Computed values

| crystal | symmetry | system | theory | remark | result |
|---|---|---|---|---|---|
| an O vacancy in amorphous In-Ga-Zn oxide (In:Ga:Zn = 3:2:1) | - | 174-atom sample no. 1 | r²SCAN | a learned potential made the glass; not checked against measurements | ⟨E⟩ over all locally relaxed O sites minus E of the most stable configuration found, charge state +2 1.19 eV; σ$_E$ over all O sites (q = +2, each only locally relaxed) 0.60 eV |
| bare NiAl(110) | - | surface Al atom (bonded to 6 Ni and 4 Al, and to Ga of the adsorbate; level with the adsorbate-free surface's top heavy atom) beside reacted GaEt3 (split into C4H10Ga (on Al and Ni) and C2H5 (on Al and Ni)), coverage 1.08 per nm² | RPBE ΔSCF on r2SCAN+rVV10 geometries | its lab check passed, but had no case like this; its calibration, in a metal, may not carry over; other products may be lower | Al 2p3/2 binding energy (referenced to the Fermi level, calibrated to one measured line) 72.55 eV |
| amorphous Ga-Zn oxide (Ga:Zn = 2:1) | - | Zn atom (bonded to 4 O; 2.91 Å from the defect) at interstitial H (charge -1; as a hydroxyl; nearest metals Ga at 2.5 Å, Ga at 2.5 Å, Zn at 2.9 Å, Ga at 3.0 Å and Ga at 3.2 Å) | LAK on r2SCAN geometries | such values missed their lab check; a learned potential made the glass; metals trap two of the electrons, and in HSE06 such forms are almost never as stable as charge +1; includes a lasting rearrangement of the glass | nuclear quadrupole coupling constant C_Q of ⁶⁷Zn -35.2 MHz |
| Ru substituting for Ta in amorphous Ta$_{50}$C$_{25}$N$_{25}$ | - | average over sites | r²SCAN | a learned potential made the glass | Bader charge of Ru -0.01 e; V$_B$(Ru) 16.2 Å³; μ(Ru) 0.0 μB; nearest-neighbor distance of Ru 2.03 Å |
| β-Si3N4 | P63/m | N on Si's site, net spin 1 μB at charge -2 and 0 μB at charge -3 | HISS | this method missed its lab check | E(−3/−2) - E$_{VBM}$ 4.50 eV; E$_{CBM}$ - E(−3/−2) 2.13 eV |
| amorphous InGaZnO4 | - | O atom (bonded to 2 In, 1 Ga and 1 Zn at 1.97 to 2.54 Å), defect-free, quenched sample 5 | HSE06 on r2SCAN geometries | such values missed their lab check; a learned potential made the glass | ¹⁷O quadrupolar coupling constant C_Q 1.83 MHz |
| antiparallel bilayer ZrSe$_2$ sliding from AbC AcB to AbC BaC stacking | - | layers pressed together at 4 GPa, registry given from bottom to top, anions as capital letters | optB86b-vdW | not checked against measurements; sensitive to the choice of valence shells | γ$_{DW}$ (shear, Frenkel-Kontorova) 1.027 eV/nm; energy per unit length of a tensile strain soliton (FK model) 1.616 eV/nm; tensile DW width (FK model) 4.10 nm |
| Gd–Ge co-doped polar o-phase ZrO$_2$ (Pca2_1) with Gd on 6.25% and Ge on 3.12% of cation sites, compensated by vacancies on 1.56% of O sites | - | fully relaxed Zr$_{29}$Gd$_2$GeO$_{63}$ supercell, one special quasi-random structure | HSE06 on r2SCAN+rVV10 geometries | not checked against measurements; 4f levels left out | calculated bandgap (counting any defect levels) 5.21 eV |
| clean Rh(111) surface | - | surface Rh atom (bonded to 9 Rh, and to B of the adsorbate; level with the adsorbate-free surface's top heavy atom; one of 2 alike) beside reacted BCl3 (split into BCl2 (on Rh) and Cl (on Rh)), θ = 1.01 nm⁻² | PBEsol ΔSCF on r2SCAN+rVV10 geometries | its lab check passed, but had no case like this; other products may be lower | Rh 3d5/2 binding energy (referenced to the Fermi level, calibrated to one measured line) 306.83 eV; rhodium 3d5/2 core-electron binding energy shift (ΔCEBE) from the same level in the substrate -0.39 eV |
| bixbyite indium sesquioxide | Ia$\bar{3}$, cubic | copper incorporated on the indium sublattice (Cu$_\text{In}$), In sublattice position coordinated by 6 O atoms, mean separation 2.19 Å, total spin magnetization 2 μB (charge state 0), 1 μB (charge state -1), metastable state of the 0 defect | r²SCAN | the host also self-traps holes; such barriers missed their lab check, and real ones can be far lower | hole capture barrier from Marcus theory (initial charge state -1) 0.10 eV |
| adsorbed Ta(HBr)(NH)Br$_3$ on ε-TaN(10$\bar{1}$1) (N termination) | - | - | optB88-vdW//rev-vdW-DF2 | the same calculation in rev-vdW-DF2 missed its lab check | formation energy w.r.t. Ta(s) + HBr(g) + NH$_3$(g) + H$_2$(g) -7.59 eV |
| amorphous 2:1:1 indium-gallium-zinc oxide | - | O atom (bonded to 2 In and 1 Ga; 3.16 Å from the defect) at an O vacancy (charge 0; the missing O was bonded to 1 In, 1 Ga and 1 Zn; nearest metals Ga at 1.5 Å, In at 1.7 Å, Zn at 2.0 Å, Ga at 3.1 Å and Zn at 3.5 Å) | LAK on r2SCAN geometries | such values missed their lab check; a learned potential made the glass | ¹⁷O quadrupolar coupling constant C_Q 4.30 MHz |
| clean Mo(110) surface | - | reaction SiH3(NiPr2) → SiH3* + NiPr2* (SiH3(NiPr2) = (diisopropylamino)silane), slab cell with a surface area of 1.12 nm² | RPBE//r2SCAN+rVV10 | not checked against measurements | reaction energy to the adsorbed products, relative to the separated reactants -0.89 eV |
| indium gallium oxide (amorphous, 1 In per 2 Ga) | - | In atom (neighbours O at 2.11, 2.15, 2.20, 2.31 and 2.63 Å; H at 1.75 Å; nearest metal Ga at 3.10 Å; 1.75 Å from the defect) at interstitial H (charge -1; as H on metal; nearest metals In at 1.8 Å, In at 2.0 Å, Ga at 2.8 Å, In at 3.0 Å and In at 3.6 Å) | LAK ΔSCF on r2SCAN geometries | not checked against measurements; a learned potential made the glass; usually not the lowest form at this charge; includes a lasting rearrangement of the glass; without the cell's charged background, about 0.2 eV higher per unit of positive charge | In 3d chemical shift in binding energy, referenced to the average of all In sites in the defect-free film -0.01 eV |
| SiN adsorbed on the Al/Rh termination of RhAl(110) | - | - | RPBE//rev-vdW-DF2 | the same calculation in rev-vdW-DF2 missed its lab check | formation energy referenced to gas-phase NH$_3$, SiH$_4$ and H$_2$ 0.62 eV |
| InSb | F-43m | antiphase boundary on (110), after sliding sideways from the ideal structure, under 2% compressive biaxial strain in the plane, repeated every 30 Å | r²SCAN | not checked against measurements | calculated bandgap narrowing 0.104 eV; VBM shift relative to the perfect crystal 0.042 eV; E$_{CBM}$ − E$_{CBM}$(perfect crystal) -0.062 eV |